DFT results

dissociation of adsorbed (CH₃)₂NNH₂ to adsorbed N(CH₃)₂ and NH₂ on the Ir(111) surface with CH₂CHCH₂ preadsorbed at a coverage of 2.9 nm⁻², 1.03 nm² cell
functional: rev-vdW-DF2
remark: this method missed its lab check on clean surfaces' barriers; the layer rearranges into a higher form than its reference, and a lower one may exist; any barrier to entering the layer is left out
apparent activation barrier, referenced to the gas-phase reactant: -0.90 eV

the reaction RhCl(CO)2* → Rh(CO)2* + Cl* on Rh(111) precovered with 15.9 Zn per nm², 1.01 nm² cell
functional: r2SCAN+rVV10//rev-vdW-DF2
remark: the same calculation in rev-vdW-DF2 missed its lab check on clean surfaces' barriers; the slab's lower magnetic state isn't used
apparent activation barrier, referenced to the gas-phase reactant: -2.52 eV
change in apparent activation energy relative to the clean surface, both measured from the gas phase: 1.36 eV

*CH₃OH → *CH₃O + *H on Mo(321) predosed with iodine to 6.3 atoms nm⁻², 1.11 nm² cell
functional: r2SCAN+rVV10//rev-vdW-DF2
remark: the same calculation in rev-vdW-DF2 missed its lab check on clean surfaces' barriers; the layer rearranges into a higher form than its reference, and a lower one may exist; any barrier to entering the layer is left out
apparent activation barrier, referenced to the gas-phase reactant: -0.42 eV

reaction Mo(C6H6)2* → Mo(cyclo[CCHCHCHCHCH])(C6H6)* + H* on Si-terminated tetragonal MoSi2(112) precovered with 4.8 I per nm², 1.65 nm² cell
functional: rev-vdW-DF2
remark: this method missed its lab check on clean surfaces' barriers; the surface itself rearranges; the layer rearranges into a higher form than its reference, and a lower one may exist; any barrier to entering the layer is left out; only an estimate, as no saddle converged
apparent activation barrier, referenced to the gas-phase reactant: 0.11 eV

reaction RuCp2* → Ru(cyclo[CCHCHCHCH])(Cp)* + H* on Ru(10-15) precovered with 8.9 CO per nm², 1.69 nm² cell
functional: r2SCAN+rVV10//rev-vdW-DF2
remark: the same calculation in rev-vdW-DF2 missed its lab check on clean surfaces' barriers; any barrier to entering the layer is left out
apparent activation barrier, referenced to the gas-phase reactant: -1.28 eV

Co(CO)₃(NO)(ads) → Co(CO)₃(ads) + NO(ads) on the Si-terminated (111) surface of CoSi₂ at a CH₃ precoverage of 5.4 nm⁻², 1.12 nm² cell
functional: r2SCAN+rVV10//rev-vdW-DF2
remark: the same calculation in rev-vdW-DF2 missed its lab check on clean surfaces' barriers; the surface itself rearranges; any barrier to entering the layer is left out
apparent activation barrier, referenced to the gas-phase reactant: -0.82 eV

surface reaction Al(CH₃)₂Cl(ads) → Al(CH₃)₂(ads) + Cl(ads) on Al/Ni-terminated NiAl(110) initially covered with CO at 8.5 per nm², 0.94 nm² cell
functional: r2SCAN+rVV10//rev-vdW-DF2
remark: the same calculation in rev-vdW-DF2 missed its lab check on clean surfaces' barriers; the saddle has no imaginary mode on a rigid slab; any barrier to entering the layer is left out
apparent activation barrier, referenced to the gas-phase reactant: -0.23 eV

F transfer to the surface (AlF₃* → AlF₂* + F*) on the Al-terminated Al₃Ta(110) slab with a preadsorbed C layer of 8.6 atoms nm⁻², 1.4 nm² cell
functional: optB88-vdW//rev-vdW-DF2
remark: the same calculation in rev-vdW-DF2 missed its lab check on clean surfaces' barriers; the layer has a lower arrangement that the search missed; the surface itself rearranges; counts from the reactant's rearranged layer; the top may be too high, as its layer is in a higher form than the reactant's; may include a further rebuilding of the surface; any barrier to entering the layer is left out
apparent activation barrier, referenced to the gas-phase reactant: -2.45 eV

the reaction Si3H8* → SiH3SiH2SiH2* + H* on Si-terminated NbSi2(10-12) precovered with 7.8 CH3O per nm², 1.53 nm² cell
functional: rev-vdW-DF2
remark: this method missed its lab check on clean surfaces' barriers; the barrier may be too high, as the path starts above the reactants' lowest state; the surface itself rearranges; the layer rearranges into a higher form than its reference, and a lower one may exist
apparent activation barrier, referenced to the gas-phase reactant: 1.52 eV

reaction Ru(acac)2(CO)2* → Ru(acac)(CO)2* + acac* on Al-terminated RuAl(100) precovered with 1.9 acac per nm², 1.61 nm² cell, acac: acetylacetonate
functional: optB88-vdW//rev-vdW-DF2
remark: the same calculation in rev-vdW-DF2 missed its lab check on clean surfaces' barriers; the barrier may be far too high, as the path may not begin at the reactant's lowest pose; any barrier to entering the layer is left out
apparent activation barrier, referenced to the gas-phase reactant: -2.89 eV

H transfer to the surface (Si₃H₈* → SiH₃SiH₂SiH₂* + H*) on the Si-terminated TaSi₂(101̄2) slab with a preadsorbed Cl layer of 9.2 atoms nm⁻², 1.53 nm² cell
functional: rev-vdW-DF2
remark: this method missed its lab check on clean surfaces' barriers; the layer has a lower arrangement that the search missed; the surface itself rearranges; the layer rearranges into a higher form than its reference, and a lower one may exist; may include a further rebuilding of the surface; the layer is metastable; getting through the layer probably has a higher barrier
apparent activation barrier, referenced to the gas-phase reactant: 0.53 eV

Cl transfer from adsorbed SiH₃Cl to the surface, leaving adsorbed SiH₃, on Si-terminated C54-TiSi₂(111) already bearing 4.4 CH₃CH(CH₃)O per square nanometer, 1.36 nm² cell
functional: rev-vdW-DF2
remark: this method missed its lab check on clean surfaces' barriers; the layer has a lower arrangement that the search missed; the saddle has no imaginary mode on a rigid slab; the surface itself rearranges; counts from the reactant's rearranged layer; the top may be too high, as its layer is in a higher form than the reactant's; the search may have missed a lower arrangement of the layer; further bonds break past the saddle
apparent activation barrier, referenced to the gas-phase reactant: 0.61 eV
change in apparent activation energy relative to the clean surface, both measured from the gas phase: 0.68 eV

reaction Al(Me-amd)(C2H5)2* → Al(Me-amd)(C2H5)* + C2H5* on Al/Cu-terminated θ-CuAl2(101), Me-amd: N,N'-dimethylacetamidinate
functional: RPBE//rev-vdW-DF2
apparent activation barrier, referenced to the gas-phase reactant: 0.48 eV

reaction Ni(dmap)2* → Ni(CH3N(CH3)CHCH(CH3)O)(dmap)* + H* on Ni/Si-terminated NiSi(111) precovered with 3.9 I per nm², 1.54 nm² cell, dmap: 1-dimethylamino-2-propoxide
functional: RPBE//rev-vdW-DF2
remark: the barrier may be far too high, as the path may not begin at the reactant's lowest pose; the layer rearranges into a higher form than its reference, and a lower one may exist; any barrier to entering the layer is left out
apparent activation barrier, referenced to the gas-phase reactant: 1.84 eV

reaction Ni(CH₂CHCH₂)₂* → Ni(CH₂CHCH₂)(CH₂CCH₂)* + H* on Si-terminated NiSi₂(111) precovered with 2.6 N(CH₃)₂ per nm², 1.15 nm² cell
functional: RPBE//rev-vdW-DF2
remark: the barrier may be too low, as DFT didn't follow the whole path
apparent activation barrier, referenced to the gas-phase reactant: 1.63 eV
change in apparent activation energy relative to the clean surface, both measured from the gas phase: 1.74 eV

reaction AlI3* → AlI2* + I* on Al/Sc-terminated Al3Sc(111) precovered with 2.5 (MeCp) per nm², 2.03 nm² cell
functional: RPBE//rev-vdW-DF2
remark: the surface itself rearranges; may include a further rebuilding of the surface
apparent activation barrier, referenced to the gas-phase reactant: 0.48 eV

the reaction Co(iPr-amd)2* → Co(CH3CH(CH2)NC(CH3)NCH(CH3)CH3)(iPr-amd)* + H* on Co/Si-terminated CoSi(100) precovered with 2.6 CH3 per nm², 1.56 nm² cell, iPr-amd: N,N'-diisopropylacetamidinate
functional: r2SCAN+rVV10//rev-vdW-DF2
remark: the same calculation in rev-vdW-DF2 missed its lab check on clean surfaces' barriers; the energy of spin polarization is rev-vdW-DF2's; the slab's lower magnetic state isn't used; may be bound too weakly, as this method favours another spin
apparent activation barrier, referenced to the gas-phase reactant: -1.81 eV